Computed values

| Formula | Space group | Case | Method | Remark | Result | observed |
|---|---|---|---|---|---|---|
| yttrium telluride (YTe3) | Cmcm | 2D slab, 1 layer | PET-OMat-S (machine-learned potential) | doubtful: it includes the strain energy of another functional's geometry | E_form -0.93 eV atom⁻¹ | - |
| TiSiC2 | R3m | - | DFT (LDA) | doubtful: it includes the strain energy of another functional's geometry | E_form -0.09 eV atom⁻¹ | - |
| Hf2SSe2Te | Pm | neutral Se-site vacancy (site 1 of 2), 24-atom cell, from the pure elements | DFT (LDA) | doubtful: it includes the strain energy of another functional's geometry | defect formation enthalpy ΔHf 3.00 eV | - |
| rock-salt PbTe | Fm-3m | Br substituting for Te, 1 in 16 | DFT (r2SCAN) | - | lattice parameter a 6.539 angstrom; ⟨d⟩ from the doped site to its 6 NNs 3.341 angstrom; atomic volume change ΔΩ/Ω0 0.181 % | - |
| NbCoTe2 | - | Ni substituting for Co in a sheet, 1 in 8 | DFT (PBE) | - | WF 3.76 eV | - |
| C16 Al2Cu | - | Li on the Cu site, 1 in 8 | SCAN | - | D(E) averaged from about 0.4 eV below to about 0.4 eV above EF 0.332 states/eV per atom | - |
| Sn2PtS4Se2 | P3m1 | Sb on the Se site (next to 3 Pt), 12.5% Sb | PBE+D3(BJ) | doubtful: the moment doesn't fit the electron count, so bands are partly filled on this k-mesh | net spin magnetic moment per cell 0.787 Bohr magnetons; highest spin moment of any atom 0.116 Bohr magnetons | - |
| intermetallic Co2FeAl | P4/mmm | Ge on the Al site, 25% Ge | DFT (PBE) | - | lattice parameter a 2.873 angstrom; unit-cell parameter c 5.655 angstrom; ⟨d⟩ from the doped site to its 8 NNs 2.484 angstrom; atomic volume change ΔΩ/Ω0 0.339 % | - |
| HfTiO4 | P21/m | (010) surface, 5.8 Å film | DFT (PBEsol) | - | ionisation energy 7.58 eV | - |
| CsO3Cl | P2_1/m | Se on the Cl site, 25% Se | DFT (PBEsol) | - | net spin magnetic moment per cell 1 Bohr magnetons; highest spin moment of any atom 0.199 Bohr magnetons | - |
| chromium tantalum oxide (CrTaO4) | Cmmm | (010) slab, 9.8 Å film | DFT (PBEsol) | - | γ_surf 0.69 J/m2 | - |
| antifluorite Mg2Sn(111) slab | Fm-3m | 15.7 Å film | DFT (PBE) | - | calculated bandgap energy 0.17 eV | bulk Mg2Sn (antifluorite, Fm-3m): band gap = 0.21 eV (298 K) |
| WMoS2Te2 | P-6m2 | P on the Te site, 1 in 8 | rev-vdW-DF2 | - | lattice parameter a 3.288 angstrom; unit-cell parameter c 13.37 angstrom; ⟨d⟩ from the doped site to its 3 NNs 2.440 angstrom; atomic volume change ΔΩ/Ω0 -2.292 % | - |
| SnGe | Fmmm | (100) surface, 8.2 Å film | DFT (LDA) | - | WF 4.40 eV | - |
| wolframite-type ScTaO4 | P2/c | (001) surface, 7.7 Å film | RPBE | - | EA 3.19 eV | - |
| intermetallic PtAgCu3 | R3m | - | DFT (PBE) | - | lattice parameter a 2.735 angstrom; unit-cell parameter c 32.52 angstrom | - |